First-principles data

We ran PET-MAD-S 1.6 (machine-learned potential) on cubic Ta3TiC4 (space group Pm-3m) and found that its atomic volume is 11 Å³/atom.